Simulation summary

LAK on r2SCAN geometries run on InGaZnO4 (amorphous, low density, 4.75 g/cm³), O atom (neighbours Ga at 1.80 Å (which has 3 O), Zn at 1.89 Å (4 O), Zn at 1.96 Å (4 O); 2.88 Å from the defect) at an O vacancy holding one H (charge 0; as H on metal; the missing O was bonded to 1 Ga and 3 Zn; nearest metals Ga at 1.6 Å, Zn at 1.8 Å, Zn at 2.2 Å, Zn at 3.7 Å and Zn at 3.8 Å) (remark: a learned potential made the glass; this form is never the stable one in HSE06) finished: s contribution to the local spin moment in the PAW sphere = 0.008 electrons, l = 1 projected spin population in the atom's PAW augmentation sphere = 0.084 electrons